Computed values

| Formula | Symmetry | Case | Theory | Remark | Result |
|---|---|---|---|---|---|
| α-cristobalite SiO2(101) surface with 4.9 NH2 groups per nm² | - | etch step (*O)3Si(NH2) + HF(g) + HF(g) → (*O)2SiF(NH2) + *OH + HF(g) (HF breaking the Si-O back bond, with a second HF as the proton's relay), lateral cell size: 1.63 nm² | r2SCAN+rVV10 | this method missed its lab check on barriers; a better way to the gas may need less; a higher saddle may lie on the way; the surface is metastable, as it has a lower form | overall barrier height (greatest energy of any state above any preceding one, desorption steps included) 1.88 eV |
| Rh1 Si1 | Pnma | Al diffusing by the vacancy mechanism, Si-site species + V_Si pair, cell setting with b < a < c | RPBE on r2SCAN geometries | not checked against measurements | vacancy–solute binding energy, positive for attraction 0.05 eV |